DFT results

## clean Al(111), ordered monolayer of the alkyne C6H10 (R-C≡CH → RCC* + ½ H2, R = butyl), 1-molecule cell, 4.84 molecules/nm²
rev-vdW-DF2 results
remark: this kind of calculation missed its lab check
coating thickness t (highest atom of the surface before coating to highest atom of the monolayer, H ignored): 7.2 Å

## bare (0001) β-Si3N4, Si atom (in SiH2; bonded to 2 H, and to N and Si of the surface) of reacted Si2H6 (split into SiH2 (on N and Si), H (on Si) and SiH3 (on N and Si)), adsorbate coverage of 0.67 per nm²
r2SCAN ΔSCF on r2SCAN+rVV10 geometries results
remark: its lab check passed, but had no case like this; the surface is metastable, as it has a lower form; other products may be lower
Si 2p3/2 BE (vs. E_vac of the adsorbate-free surface, one-point calibration to experiment): 106.23 eV
Si 2p3/2 BE shift from the substrate signal: -0.58 eV
initial-state Si 2p3/2 chemical shift referenced to the substrate signal: -0.60 eV
Si 2p3/2 XPS shift due to final-state effects, measured from the substrate's own peak: 0.02 eV